DFT results

[PW91] rocksalt PbSe, (001)-oriented surface, 12.2 Å film (remark: doubtful: it includes the strain energy of another functional's geometry): surface formation energy = 0.16 J m⁻²
[PBE+D3(BJ)] zincblende CdSe, (110)-oriented surface, 12.9 Å film (remark: doubtful: it includes the strain energy of another functional's geometry): surface formation energy = 0.46 J m⁻²
[PBEsol] MnFeP2 [Pmn21], (010)-oriented surface, 10.4 Å film: surface formation energy = 2.97 J m⁻²
[vdW-DF-C09] L11 NiCu, (10-10)-oriented surface, 5.0 Å film (remark: doubtful: it includes the strain energy of another functional's geometry): surface formation energy = 2.86 J m⁻²
[PBE] Ga6P3Sb2As [C2], (100)-oriented surface, 12.3 Å film: surface formation energy = 0.48 J m⁻²
[r²SCAN] rutile SnO2 [P42/mnm], (001)-oriented surface, 8.0 Å film (remark: doubtful: it includes the strain energy of another functional's geometry): surface formation energy = 2.30 J m⁻²
[PBEsol] Co2Cu3 [Immm], (001)-oriented surface, 12.2 Å film: surface formation energy = 2.01 J m⁻²
[revPBE+D3(BJ)] AgAl [P-6m2], (11-20) surface, 4.4 Å film (remark: doubtful: it includes the strain energy of another functional's geometry): surface formation energy = 1.76 J m⁻²
[PET-MAD-S 1.6 (machine-learned potential)] EuGe2-type CaSi2 [P-3m1], (11-20)-oriented surface, 5.8 Å film: surface formation energy = 0.81 J m⁻²
[PET-OMat-S (machine-learned potential)] Ni3Sn2Sb2 [C2/m], (001)-oriented surface, 5.2 Å film: surface formation energy = 0.40 J m⁻²
[LDA] γ-TiCu [P4/nmm], (100) surface, 6.3 Å film: surface formation energy = 2.72 J m⁻²
[LDA] NiCuSe2S2 [P2/m], (110)-oriented surface, 5.8 Å film (remark: doubtful: it includes the strain energy of another functional's geometry): surface formation energy = 0.40 J m⁻²
[PBE] SrInAl2Sb [P3m1], (11-20) surface, 6.8 Å film (remark: doubtful: it includes the strain energy of another functional's geometry): surface formation energy = 0.42 J m⁻²
[SevenNet-0 (machine-learned potential)] Cu2Al3 [R-3m], (10-11) surface, 4.9 Å film: surface formation energy = 1.06 J m⁻²
[LDA] Nb2W2Mo [C2/m], (100)-oriented surface, 12.9 Å film: surface formation energy = 3.13 J m⁻²
[SevenNet-0 (machine-learned potential)] ScTaMnCo [P4mm], (110) surface, 10.8 Å film: surface formation energy = 1.70 J m⁻²